DFT results

At the mTASK level, O-site As (next to 2 Ti) in BaTiO3 [Amm2] (on 1 of 24 sublattice sites) shows a calculated HOMO-LUMO energy gap ΔEHL of 0.842 eV.
At the r²SCAN level, an atomically thin sheet of Pt2S3Se shows a calculated largest spacing between adjacent energy levels near the Fermi level of 1.814 eV and a calculated HOMO-LUMO energy gap ΔEHL of 1.814 eV.
At the MS0 level, Se-site Bi in Pd2SeS3 [P21] (on 1 of 4 sublattice sites) shows a density of electronic states g(E) within roughly 0.4 eV on either side of the Fermi level of 0.221 states/eV per atom.
At the SG4 level, the (110) LaTeO4F surface [C2/m] (11.8 Å thick) shows an ionization potential (IP) of 8.50 eV.
At the HSE06 level, MgZn3C4N8 [C2] shows an E_mix (ref. ZnCN2 and MgCN2, both I-42d) of 0.508 meV atom⁻¹.
According to r²SCAN, an atomically thin sheet of PtPd3Se8 [C2/m] (2-layer) has a density of electronic states g(E) within roughly 0.2 eV on either side of the Fermi level of 0.334 states/eV per atom.
According to r²SCAN+D3(BJ)-ATM+SOC, Al-site Ge in BaZn3Al4 [P4/mmm] (on 1 of 16 sublattice sites) has a density of electronic states g(E) within roughly 0.4 eV on either side of the Fermi level of 0.312 states/eV per atom.
At the GGA-PBEsol level, CaAg4ZnGa2 [R-3m] shows a unit-cell parameter a of 4.459 Å, a unit-cell parameter c of 25.54 Å, a mass density of 7.663 g/cm^3, an average distance from each atom to its closest neighbor of 2.669 Å and a shortest nearest-neighbor distance of 2.542 Å.
At the r²SCAN level, Ba6Au2Al [Fmmm] shows a volume per atom of 43.3 Å³ per atom.
According to PET-OMAD-S (machine-learned potential), HfNb2Ga2 [P4/mbm] has an elastic modulus C44 of 94.14 GPa, a ν (Hill average) of 0.249, a longitudinal wave speed cL in a polycrystal of 5.100 km s⁻¹, a polycrystalline shear wave velocity of 2.949 km s⁻¹ and a Debye temperature derived from elastic moduli of 378.3 K.
According to DD-r²SCANH, Cd5Zn5S8Se2 [Cm] has a calculated largest spacing between adjacent energy levels near the Fermi level of 2.534 eV and a calculated HOMO-LUMO energy gap ΔEHL of 2.534 eV.
At the HSE06 level, Ag substituting for Mg in MgCdZnO3 [C2/m] (1 in 6) shows a calculated HOMO-LUMO energy gap ΔEHL of 1.419 eV, a cell spin magnetic moment of 1 μB and a largest single-site spin moment (m_max) of 0.476 μB.
At the HISS level, the (110) Sr3BeN2O surface [P4/mmm] (7.9 Å thick) (remark: doubtful: it includes the strain energy of another functional's geometry) shows a surface formation energy of 0.61 J m-2.
According to r²SCANh, Ruddlesden-Popper Ba2ZrO4 has a calculated largest spacing between adjacent energy levels near the Fermi level of 4.471 eV and a calculated HOMO-LUMO energy gap ΔEHL of 4.471 eV.
At the HSEsol level, the (010) InAlBP3 surface [Imm2] (3.7 Å thick) shows a calculated direct gap Eg,dir of 1.685 eV.
At the HSE06 level, P substituting for S (site 2 of 2) in Sc6Se2S3 [C2/m] (1 in 9) shows a density of electronic states g(E) within roughly 0.4 eV on either side of the Fermi level of 0.387 states/eV per atom.